At the AM05 level, SiGe3 [P-6m2] (+2% uniaxial strain along [1-100], other dimensions held) shows an energy relative to the unstrained cell of 4.029 meV/atom and a uniaxial stress, positive in tension of 2.873 GPa.
According to DFT (r2SCAN), YSc5N6 [Pmmm] (-1.6% biaxial strain in the (001) plane) has an energy relative to the unstrained cell of 9.754 meV/atom and a mean in-plane stress, positive in tension of -7.911 GPa.
At the DFT-PBE level, a nanosheet of NbMoO4 (isotropic in-plane strain of +3.6%) shows an energy relative to the unstrained cell of 54.27 meV/atom and a mean in-plane stress, positive in tension of 9.133 N/m.
At the SevenNet-l3i5 (machine-learned potential) level, Na2MnCl4 [Pbam] (+3% [001] uniaxial strain, lateral dimensions fixed) shows an energy relative to the unstrained cell of 2.826 meV/atom and a uniaxial stress, positive in tension of 1.259 GPa.